First-principles data

BaCaMg4Bi4 (space group Cmmm); PBEsol+D3(BJ) (remark: doubtful: it includes the strain energy of another functional's geometry); ΔH_mix relative to BaMg2Bi2 (I4/mmm) and CaMg2Bi2 (I4/mmm) 4.737 meV atom⁻¹